When the reaction Zr-O + NH3 → Zr-NH2 + H-O of one molecule with one Zr-O bond in amorphous-phase ZrSiO4 (final state of the reaction at one typical site: 1.99 Å bond, attacked Zr with 6 O neighbors, leaving O with 3 Zr neighbors, angles to the bond 107° and 119°) is calculated with r2SCAN+rVV10 (remark: a learned potential made the glass; other bonds change too; the attacked bond doesn't fully break), the Zr···O separation of the attacked centre and the leaving atom is 2.23 Å, the Zr–N_mol distance at the attacked Zr is 2.22 Å, the distance d(N–H) between the molecule's N and the H being transferred is 2.57 Å and the distance of the transferred hydrogen atom from the leaving oxygen atom is 1.01 Å. When the reaction Zr-O + HBr → Zr-Br + H-O of one molecule with one Zr-O bond in amorphous Zr2Al2O7 (at one 2.11 Å bond picked as typical, with the attacked Zr bonded to 7 O, and the leaving O to 1 Al and 2 Zr at angles of 107° and 115° to the bond, in the product) is calculated with r2SCAN+rVV10 (remark: a learned potential made the glass; other bonds change too; the molecule falls apart with no barrier; the attacked bond doesn't fully break), the Zr···O separation of the attacked centre and the leaving atom is 2.40 Å, the Zr–Br_mol distance at the attacked Zr is 2.57 Å, the distance d(Br–H) between the molecule's Br and the H being transferred is 3.74 Å and the distance of the transferred hydrogen atom from the leaving oxygen atom is 1.12 Å.